Simulation summary

At the r2SCAN level, cleavage along a (0001) plane doped with Se at Ru sites in hexagonal Ru (space group P63/mmc, hexagonal) (Se areal density 3.95 nm⁻², i.e. 1 per 4 in-plane primitive cells, uncharged cell, interlayer spacing 2.13 Å at the cut) (remark: this method missed its lab check) shows a change in the relaxed work of separation per Se atom (its segregation energy from the crystal to the new surface, negative if it embrittles) of -2.99 eV and a relative change in the relaxed work of separation (from the pure crystal's) of -33.0 %.